Simulation summary

crystal, symmetry, method, result
Rb2PbGeBr6, P21, DFT-r2SCAN, ΔEf -1.32 eV atom⁻¹
RbAu2P, "P-3m1, #164", r2SCAN+rVV10, density ρ 7.18 g/cm3; signed distance to the hull of all other phases (positive above) 235 meV/atom; E_coh per atom 3.18 eV atom⁻¹
RbAuI3, "C2/m, #12", r2SCAN+rVV10, theoretical EP at the smallest direct gap 2.48 eV
Na2AsS2Cl, "Pc, #7", DFT-HSE06, theoretical band gap Eg 2.17 eV